{"formula": "PdRh2Te6", "sg": "C2/m", "xc": "r2SCAN+rVV10", "nearest neighbours (Rh–Te) [Å]": 2.61, "nearest neighbours (Pd–Te) [Å]": 2.69}
{"formula": "AgCoS2", "sg": "R3m", "xc": "r2SCAN", "nearest neighbours (Co–S) [Å]": 2.25, "nearest neighbours (Ag–S) [Å]": 2.42}
{"formula": "SrRuIrB2", "sg": "I-4m2", "xc": "r2SCAN", "nearest neighbours (Ir–B) [Å]": 2.10, "nearest neighbours (Ru–B) [Å]": 2.10, "nearest neighbours (Sr–B) [Å]": 3.25}
{"formula": "AuOSc2Ti", "sg": "P4/mmm", "xc": "r2SCAN", "nearest neighbours (Ti–O) [Å]": 2.08, "nearest neighbours (Sc–O) [Å]": 2.17, "nearest neighbours (Sc–Au) [Å]": 3.01}
{"formula": "NiV7", "sg": "Im-3m", "xc": "r2SCAN", "nearest neighbours (V–Ni) [Å]": 2.56, "nearest neighbours (V–V) [Å]": 2.56}
{"formula": "MgPt4Sc2Y", "sg": "R-3m", "xc": "r2SCAN", "nearest neighbours (Mg–Pt) [Å]": 2.67, "nearest neighbours (Sc–Pt) [Å]": 2.78, "nearest neighbours (Y–Pt) [Å]": 2.97}
{"formula": "Cu3FeTe4Tl2", "sg": "C222", "xc": "r2SCAN+rVV10", "nearest neighbours (Fe–Te) [Å]": 2.61, "nearest neighbours (Cu–Te) [Å]": 2.62, "nearest neighbours (Tl–Te) [Å]": 3.55}
{"formula": "S2SeTl2", "sg": "Cmc21", "xc": "r2SCAN+rVV10", "nearest neighbours (Se–S) [Å]": 2.24, "nearest neighbours (Tl–S) [Å]": 3.10}
{"formula": "Cs2CuCmCl6", "sg": "Fm-3m", "xc": "r2SCAN+rVV10", "nearest neighbours (Cu–Cl) [Å]": 2.52, "nearest neighbours (Cm–Cl) [Å]": 2.69, "nearest neighbours (Cs–Cl) [Å]": 3.69}
{"formula": "Ni4Ti2Zn3", "sg": "C2/m", "xc": "r2SCAN", "nearest neighbours (Zn–Zn) [Å]": 2.46, "nearest neighbours (Ti–Ni) [Å]": 2.52, "nearest neighbours (Ni–Zn) [Å]": 2.53}
{"formula": "Br6Mg2V", "sg": "C2/m", "xc": "r2SCAN+U+rVV10", "nearest neighbours (V–Br) [Å]": 2.65, "nearest neighbours (Mg–Br) [Å]": 2.67}
{"formula": "AcO6PuSc", "sg": "P-31c", "xc": "r2SCAN", "nearest neighbours (Pu–O) [Å]": 2.06, "nearest neighbours (Sc–O) [Å]": 2.11, "nearest neighbours (Ac–O) [Å]": 2.55}
{"formula": "AlIn2PdPt2Zr3", "sg": "Amm2", "xc": "r2SCAN", "nearest neighbours (Pd–Al) [Å]": 2.52, "nearest neighbours (Pt–Al) [Å]": 2.65, "nearest neighbours (Pd–In) [Å]": 2.72, "nearest neighbours (Zr–Pt) [Å]": 2.78}
{"formula": "Mg2Rh6N", "sg": "Fm-3m", "xc": "r2SCAN", "nearest neighbours (Rh–N) [Å]": 2.02, "nearest neighbours (Mg–Rh) [Å]": 2.78}
{"formula": "Cr4Rh3Ir2", "sg": "C2/m", "xc": "r2SCAN", "nearest neighbours (Cr–Rh) [Å]": 2.64, "nearest neighbours (Cr–Ir) [Å]": 2.65}
{"formula": "Sc2ZrIr", "sg": "Cmcm", "xc": "r2SCAN", "nearest neighbours (Zr–Ir) [Å]": 2.68, "nearest neighbours (Sc–Ir) [Å]": 2.71}